We ran OFR2 on rutile-type tungsten dioxide (+1% equibiaxial strain in (100), other strain components zero) and found that its average DOS within approximately ±0.2 eV of the Fermi level is 0.313 states/eV per atom, its E$_{strain}$ is 4.273 meV per atom and its average in-plane stress (σ$_{xx}$ + σ$_{yy}$)/2 (tensile > 0) is 6.359 GPa.